| Compound | Symmetry | Theory | V/N [Å³ per atom] |
|---|---|---|---|
| RbLuPtTeO7 | Ima2 | DFT-PBEsol | 12.8 |
| ZrScAg₃Te₅ | C2/m, No. 12 | r2SCAN+rVV10 | 26.4 |
| Al₅NiFe₃Cr | P4mm, No. 99 | DFT-r2SCAN | 12.4 |
| Pt₆HfSc | R3̄m, No. 166 | DFT-r2SCAN | 15.9 |
| Ni₄MgS₅ | C222₁, No. 20 | r2SCAN+rVV10 | 14.6 |
| VSb₂Se₇ | P1̄, No. 2 | r2SCAN+rVV10 | 26.1 |
| Cu₃Pd₂Ni₃ | P4mm, No. 99 | DFT-r2SCAN | 12.1 |
| Fe₄DySi₂ | Pnnm, No. 58 | DFT-r2SCAN | 14.2 |
| BaGe₂O₄ | P3, No. 143 | DFT-r2SCAN | 17.0 |
| Al₅N₄ | P3m1, No. 156 | DFT-r2SCAN | 11.6 |
| AlB₄O₆N | F4̄3m, No. 216 | DFT-r2SCAN | 7.5 |
| MnVO3 | Cc | r2SCAN+U | 10.5 |